Simulation summary

Compound	Case	Functional	Remark	Mo 3d5/2 BE (vs. EF, one-point calibration to experiment) [eV]	Mo 3d5/2 chemical shift referenced to the substrate's own Mo 3d5/2 line [eV]
uncovered (110) face of molybdenum	surface Mo atom (bonded to 10 Mo, and to Co of the adsorbate; 0.1 Å above the adsorbate-free surface's top heavy atom) beside intact adsorbed CoCp2, coverage 0.89 × 10¹⁴ cm⁻²	RPBE ΔSCF on r2SCAN+rVV10 geometries	its lab check passed, but had no case like this; partly dissociated, with a bond stretched by over 18%	227.84	-0.06